DFT results

formula, space group, system, functional, remark, result
tetragonal K4TiMn2As4, #121, -, r2SCAN+rVV10, -, net magnetic moment 0.00 μB per atom
Ba3In2O4S2, Amm2, -, r2SCAN+rVV10, -, density 5.19 g/cm³; cohesive energy 4.87 eV/atom
monoclinic La2NiTcO6, #14, -, r2SCAN+U, -, largest atomic moment 1.64 μB; magnetisation 0.00 T; lead of parallel spins over the best other order -105 meV per magnetic atom
orthorhombic LaOsO4, #36, -, r2SCAN meta-GGA, -, formation energy -2.30 eV per atom
orthorhombic CeNiGe, #62, -, r2SCAN meta-GGA, -, net magnetic moment 0.00 μB per atom
monoclinic RbAu2SbP2, #15, -, r2SCAN+rVV10, -, net magnetic moment 0.00 μB per atom
bilayer Ruddlesden-Popper Sr3Mo2O7, -, -, "a learned potential, on slabs that it relaxed and DFT didn't", -, "mean surface energy of the equilibrium shape, from slabs that a learned potential relaxed and DFT didn't 1.26 J/m²; share of the equilibrium shape on its main form of face, from slabs that a learned potential relaxed and DFT didn't 39 %; flatness of the equilibrium shape, from slabs that a learned potential relaxed and DFT didn't 1.29; elongation of the equilibrium shape, from slabs that a learned potential relaxed and DFT didn't 1; sphericity of the equilibrium shape, from slabs that a learned potential relaxed and DFT didn't 0.89"
hexagonal YHfCo6B4, #191, NM calculation, r2SCAN meta-GGA, -, shear modulus 151 GPa; Young's modulus 376 GPa
LuOF, R-3m, -, HSE06 hybrid DFT, -, theoretical band gap 6.30 eV
orthorhombic As2TeSe2, #36, -, r2SCAN+rVV10, -, net magnetic moment 0.00 μB per atom
rhombohedral Cs3Mn2O8, #166, -, r2SCAN meta-GGA, the magnetic order is undecided, largest atomic moment 0.40 μB; magnetisation 0.05 T; size of the spin polarisation at Fermi level 100 %; lead of parallel spins over the best other order 4 meV per magnetic atom
hexagonal LiFeBO3, #176, -, r2SCAN+U, -, formation energy -2.17 eV per atom
rhombohedral Cs2Co2O5, #166, -, r2SCAN+U, -, net magnetic moment 0.00 μB per atom
tetragonal BaMoF4, #140, -, r2SCAN+U, the magnetic order is undecided, largest atomic moment 2.23 μB; magnetisation 0.43 T; lead of parallel spins over the best other order 0.0 meV per magnetic atom
ThRe2Si2, I4/mmm, -, r2SCAN meta-GGA, -, density 12.32 g/cm³; energy above competing phases 94 meV/atom; cohesive energy 6.59 eV/atom; states at Fermi level 0.90 per eV per atom
orthorhombic MgRuSi, #62, -, r2SCAN meta-GGA, -, formation energy -0.52 eV per atom
cubic CaHg2Tl, #225, -, r2SCAN meta-GGA, -, formation energy -0.37 eV per atom
triclinic K3P7S19, #1, -, r2SCAN meta-GGA, -, electronic permittivity by r2SCAN 4.80
orthorhombic Cr2TaO6, #33, -, r2SCAN+U+rVV10 fit to orders, -, magnon bandwidth by the fit to orders 264 meV; Curie-Weiss temperature by the fit to orders 660 K; spin-wave stiffness by the fit to orders 132 meV Å²
monoclinic KNaAg2(CO3)2, #8, -, r2SCAN meta-GGA, -, formation energy -1.36 eV per atom
hexagonal YZnGa, #194, -, r2SCAN meta-GGA, -, formation energy -0.66 eV per atom
rhombohedral NiMnAc2O6, #148, -, HSE06 hybrid DFT, -, band gap by HSE06 2.40 eV
orthorhombic SrLuScO4, #63, -, r2SCAN meta-GGA, -, formation energy -3.56 eV per atom
orthorhombic K2LiSb, #63, -, HSE06 hybrid DFT, -, formation energy -0.55 eV per atom